Computed values

Task: estimate the harmonic transition-state theory on rev-vdW-DF2 result for the reaction Rh(CH3C(O)CHC(CH2)O)(C2H4)2* → Rh(C2H4)2* + CH3C(O)CHC(CH2)O* on Rh(100) (remark: this method missed its lab check on barriers; the barrier may be too low, as DFT didn't follow the whole path; the saddle is mainly another motion than the bond's breaking).
Answer: log10(k<sub>1</sub>/s⁻¹), forward step, T = 200 °C 7.0, log10(k<sub>1</sub>/s⁻¹), forward step, T = 300 °C 8.0, log10(k<sub>1</sub>/s⁻¹), forward step, T = 400 °C 8.6 and log10 of the backward rate constant in site⁻¹ s⁻¹ at 300 °C and unit coverages 3.0